DFT results

BaRhIrAl2 intermetallic [I-4m2] | PET-OMat-S (machine-learned potential) | lowest optical phonon at the zone centre (negative if imaginary): 94.36 cm⁻¹